* CsTl₂NpI₈ in P-1: r2SCAN+U absolute value of the spin moment μ_S at the Np site (SOC included) 3.02 μ_B, total spin moment (SOC included) 3.10 μB per formula unit
* PuOBr2 in Immm: r2SCAN+rVV10 absolute value of the spin moment μ_S at the Pu site (SOC included) 3.28 μ_B, total spin moment (SOC included) 3.85 μB per formula unit
* TaCrIr₂ in P4/mmm: r2SCAN absolute value of the spin moment μ_S at the Cr site (SOC included) 2.84 μ_B
* BaCaWF₇ in P2₁/c: r2SCAN+U absolute value of the spin moment μ_S at the W site (SOC included) 1.46 μ_B
* CoNiPt in Imm2: r2SCAN absolute value of the spin moment μ_S at the Co site (SOC included) 2.11 μ_B, absolute value of the spin moment μ_S at the Ni site (SOC included) 0.80 μ_B, absolute value of the spin moment μ_S at the Pt site (SOC included) 0.37 μ_B, total spin moment (SOC included) 3.06 μB per formula unit
* RbKPuCl₆ in P-31c: r2SCAN+rVV10 absolute value of the spin moment μ_S at the Pu site (SOC included) 3.67 μ_B, total spin moment (SOC included) 3.86 μB per formula unit
* Ba3Lu2OsO9 in P-3m1: r2SCAN absolute value of the spin moment μ_S at the Os site (SOC included) 0.84 μ_B, total spin moment (SOC included) 1.91 μB per formula unit
* Ni₇Pt₅ in C2/m: r2SCAN absolute value of the spin moment μ_S at the Pt site (SOC included) 0.28 μ_B, total spin moment (SOC included) 7.19 μB per formula unit
* Mn₂Pd₄InSb in R-3m: r2SCAN absolute value of the spin moment μ_S at the Mn site (SOC included) 4.22 μ_B, total spin moment (SOC included) 8.94 μB per formula unit
* LiAm₂RuO₆ in P2₁/c: r2SCAN absolute value of the spin moment μ_S at the Am site (SOC included) 5.01 μ_B, absolute value of the spin moment μ_S at the Ru site (SOC included) 1.30 μ_B, absolute value of the spin moment μ_S at the O site (SOC included) 0.14 μ_B, total spin moment (SOC included) 8.67 μB per formula unit
* EuFeOsP₂ in I-4m2: r2SCAN absolute value of the spin moment μ_S at the Eu site (SOC included) 6.78 μ_B, absolute value of the spin moment μ_S at the Fe site (SOC included) 2.03 μ_B
* TiTaVIr in Pmmm: r2SCAN absolute value of the spin moment μ_S at the V site (SOC included) 0.54 μ_B
* GdCuSn in P63mc: r2SCAN absolute value of the spin moment μ_S at the Gd site (SOC included) 7.08 μ_B
* LaAmCl₄ in C2/c: r2SCAN+rVV10 absolute value of the spin moment μ_S at the Am site (SOC included) 6.42 μ_B
* Li₃Zn₂PtO₆ in C2/m: r2SCAN absolute value of the spin moment μ_S at the Pt site (SOC included) 0.17 μ_B, total spin moment (SOC included) 0.63 μB per formula unit
* Ce₂ThSi₆ in P6/mmm: r2SCAN absolute value of the spin moment μ_S at the Ce site (SOC included) 0.68 μ_B
* CsMnAcBr₆ in P-31c: r2SCAN+U+rVV10 absolute value of the spin moment μ_S at the Mn site (SOC included) 4.58 μ_B, total spin moment (SOC included) 5.00 μB per formula unit
* cobalt iodate in P2₁: r2SCAN absolute value of the spin moment μ_S at the Co site (SOC included) 2.56 μ_B, total spin moment (SOC included) 3.00 μB per formula unit
* ReBr4 in C2/m: r2SCAN+rVV10 absolute value of the spin moment μ_S at the Re site (SOC included) 1.01 μ_B
* Ta₂NbRuPt₂ in Pmma: r2SCAN absolute value of the spin moment μ_S at the Nb site (SOC included) 0.29 μ_B
* RbLiMnI₄ in I-4: r2SCAN+U+rVV10 absolute value of the spin moment μ_S at the Mn site (SOC included) 4.56 μ_B
* Ta₄MnNi in I422: r2SCAN absolute value of the spin moment μ_S at the Mn site (SOC included) 2.06 μ_B, total spin moment (SOC included) 1.46 μB per formula unit
* Li₂NpSnBr₈ in P-1: r2SCAN+rVV10 absolute value of the spin moment μ_S at the Np site (SOC included) 2.82 μ_B, total spin moment (SOC included) 2.88 μB per formula unit
* Fr₂KEuBr₆ in Fm-3m: r2SCAN+rVV10 absolute value of the spin moment μ_S at the Eu site (SOC included) 6.18 μ_B, total spin moment (SOC included) 5.99 μB per formula unit